r2SCAN predicts that vanadium tetraphosphide (C2/m, #12) has a heat of formation of -0.4 eV atom⁻¹. r2SCAN+D3(BJ) gives ZrSe5 (Cmcm) (-0.8% uniaxial strain along [001]) (remark: without LO-TO splitting) a highest-frequency Γ mode without LO–TO splitting of 308 cm^-1. PBEsol gives SrCu2Al3 (P6/mmm, #191) (lattice fixed to that of SrAg2Al3) a bulk resistivity at room temperature of 15 μΩ-cm. PET-OMat-S (machine-learned potential) gives niobium monophosphide (R3m, #160) an average volume per atom of 16 Å³/atom. HSE06@PBE predicts that MgCd2S3 (P3m1, #156) (+3.6% biaxial (0001) strain at constant perpendicular cell length) has a computed smallest direct gap of 2.355 eV. PBEsol gives Ga3AsN2 (I-4m2, #119) an electronic density of states near the Fermi level (within about 0.2 eV) of 0.104 states/eV per atom. HSE06 predicts that CdHgZn4S6 (P3m1, #156) has an average volume per atom of 22 Å³/atom. LDA gives Mg3Zn3S2Se2Te2 (P1, #1) (remark: doubtful) a hole effective mass mh* harmonically averaged over directions of 0.638 m_0. WC predicts that Ga2AlB3N2Sb4 (Cm, #8) (remark: doubtful: it includes the strain energy of another functional's geometry) has a heat of formation of 0.1 eV atom⁻¹. MVS gives η-AuSn4 (Ccce, #68) (-0.8% axial strain in the [100] direction) an electronic density of states near the Fermi level (within about 0.2 eV) of 0.369 states/eV per atom. HSE06+D3(BJ) gives 2H-NbSe2 (P63/mmc) (+4.5% biaxial strain in the (0001) plane, other dimensions held) a lowest zone-center optical phonon frequency (negative if imaginary) of 17.73 cm^-1. PBEsol gives SrSnSe2 (R-3m, #166) a heat of formation of -1.2 eV atom⁻¹.